First-principles data

Task: estimate the DFT (LDA) result for BaAu2Se2 (space group I4/mmm, no. 139).
Answer: Voigt–Reuss–Hill shear modulus 21.39 GPa, VRH Young's modulus 58.78 GPa, elastic constant C11 109.1 GPa, elastic constant C12 58.52 GPa, elastic constant C13 64.68 GPa and elastic constant C33 106.0 GPa

Task: estimate the DFT (PBE) result for YScInN3 (space group I4mm) (+4.5% biaxial strain in the (110) plane).
Answer: volume 14.0 Å³ per atom